Compound & Symmetry & System & Method & EA [eV] \\
\hline
Sn2S3Se & - & sheet & PBEsol & 5.22 \\
ZnSiN2 & R3m & (11-20) surface, 6.2 Å film & LDA & 4.32 \\